Calculated properties

Crystal; Space group; Method; Remark; Mixing enthalpy with respect to R-3m Ba3Fe2O8 and R-3m Ba3Ru2O8 [meV per atom]
Ba3FeRuO8; R3m; CHGNet 0.3.0 (machine-learned potential); doubtful: the cell and its end members may not have kept one structure; -81.32